## Au (gold) (space group Fm-3m), self-supporting film (orientation (100), thickness 1.24 nm), 6 atomic layers, 300 K, current along [011]
r2SCAN results
remark: not checked against measurements
ballistic conductance per width (Fermi level shifted by -0.2 eV): 13.3 G₀/nm
ballistic conductance per width (Fermi level shifted by -0.1 eV): 13.3 G₀/nm
ballistic conductance per width (Fermi level shifted by +0.1 eV): 13.7 G₀/nm
ballistic conductance per width (Fermi level shifted by +0.2 eV): 13.9 G₀/nm